DFT results

compound; system; method; remark; quadrupole coupling C_Q of ¹⁷O [MHz]
low-density amorphous InGaZnO4 (5.24 g/cm³); "O atom (bonded to 2 Ga and 1 Zn; 3.60 Å from the defect) at interstitial H (charge -1; as H on metal; nearest metals Ga at 1.6 Å, Ga at 2.5 Å, In at 2.7 Å, Ga at 3.2 Å and Ga at 3.8 Å)"; HSE06 on r²SCAN geometries; "such values missed their lab check; a learned potential made the glass; usually not the lowest form at this charge"; 5.41